Computed values

crystal & system & functional & remark & result \\
\hline
reaction NH3* → NH2* + H* on Ru(0001) precovered with 2.9 tmm per nm² & 1.02 nm² cell, tmm: trimethylenemethane & RPBE//rev-vdW-DF2 & the reactant is unbound in this method, so this means little & forward activation barrier from the adsorbed reactant 1.13 eV \\
dissociation of adsorbed IrF into adsorbed Ir and F on Ir(211) with 5.5 preadsorbed H atoms per nm² & 1.09 nm² surface supercell & rev-vdW-DF2 & this method missed its lab check on clean surfaces' barriers & forward activation barrier from the adsorbed reactant 1.04 eV; reverse reaction barrier with respect to separately adsorbed products 0.13 eV; coverage-induced shift of the transition-state energy from its clean-surface value, both relative to the gas phase 0.81 eV \\
reaction Co(CH3NC(CH3)NCH2)* → Co* + CH3NC(CH3)NCH2* on Co/Si-terminated CoSi(100) precovered with 6.8 SiCl per nm² & 1.17 nm² surface supercell & RPBE//rev-vdW-DF2 & the layer has a lower arrangement that the search missed; the saddle has no imaginary mode on a rigid slab; the layer rearranges into a lower form than its reference & forward activation barrier from the adsorbed reactant 0.69 eV \\
bond scission of adsorbed CHCCH that gives CHC* and CH* on the Si-terminated (10$\bar{1}$2) surface of TaSi$_{2}$ & - & r2SCAN+rVV10//rev-vdW-DF2 & the same calculation in rev-vdW-DF2 missed its lab check; the surface itself rearranges & forward activation barrier from the adsorbed reactant 1.20 eV \\
splitting of chemisorbed NH$_{3}$ into adsorbed NH$_{2}$ and a hydrogen adatom on Si-terminated NbSi$_{2}$(10$\bar{1}$2) & - & RPBE//rev-vdW-DF2 & - & forward activation barrier from the adsorbed reactant 1.16 eV; transition-state level on the energy profile, with the gas-phase reactant as zero 0.70 eV \\
*BHBr → *BBr + *H over Mo(321) & - & optB88-vdW//rev-vdW-DF2 & the same calculation in rev-vdW-DF2 missed its lab check; the barrier may be too low, as DFT didn't follow the whole path & forward activation barrier from the adsorbed reactant 0.42 eV \\
the reaction Ti(NH3)I3* → Ti(NH3)I2* + I* on N/Ti-terminated TiN(100) & - & r2SCAN+rVV10//rev-vdW-DF2 & the same calculation in rev-vdW-DF2 missed its lab check & forward activation barrier from the adsorbed reactant 0.63 eV \\
SiCl$_{3}$OC(CH$_{3}$)(CHC(CH$_{3}$)(O))* → SiCl$_{2}$OC(CH$_{3}$)(CHC(CH$_{3}$)(O))* + Cl* on the Si-terminated (011) surface of MnP-type RhSi (b < a < c) & - & RPBE//rev-vdW-DF2 & a lower, chelated state may have been missed & forward activation barrier from the adsorbed reactant 1.03 eV \\